Calculated properties

We ran r²SCAN on the (10-11) surface of Zr27AsTe26 (P-6m2) and found that its surface energy is 1.08 J/m^2.

When a (121)-oriented Ga<sub>15</sub>SbTe<sub>8</sub>Se<sub>32</sub> surface (I-4) is calculated with r²SCAN, the surface energy is 0.26 J/m^2.

We ran r²SCAN on the (0001) surface of MnBe2Si (R3m) and found that its surface energy is 1.50 J/m^2.

We ran r²SCAN on a (012)-oriented surface of barium zinc silicide Ba<sub>2</sub>Zn<sub>3</sub>Si (Fmmm) and found that its surface energy is 0.58 J/m^2.